DFT results

[RPBE on rescaled r²SCAN geometries] VN (P-6m2), F trapped at a vacancy of V, F next to 2 V and 4 N (remark: not checked against measurements): interstitial F–vacancy binding energy without zero-point correction (positive = attractive) = 2.36 eV, F–vacancy binding energy (relative to interstitial F, positive for attraction, with r2SCAN ZPE correction) = 2.38 eV
[PBEsol on rescaled r²SCAN geometries] Ta₅N₆ (#193), F trapped at a vacancy of N, F coordination: 4 Ta + 4 N (remark: not checked against measurements; the real crystal is probably full of vacancies, unlike this ideal one): interstitial F–vacancy binding energy without zero-point correction (positive = attractive) = 3.02 eV, F–vacancy binding energy (relative to interstitial F, positive for attraction, with r2SCAN ZPE correction) = 3.04 eV
[r²SCAN+rVV10 on rescaled r²SCAN geometries] ditantalum carbide (#164), F trapped at a vacancy of C, F at a site neighboring 6 Ta (remark: not checked against measurements): interstitial F–vacancy binding energy without zero-point correction (positive = attractive) = 1.05 eV, F–vacancy binding energy (relative to interstitial F, positive for attraction, with r2SCAN ZPE correction) = 1.11 eV